Neutral V_O (site 3 of 5) in BiSbAs2O10 (#2) (supercell size: 28 atoms, reference: pure elements) was studied in SCAN (remark: doubtful: it includes the strain energy of another functional's geometry), where its ΔE_f equals 0.71 eV.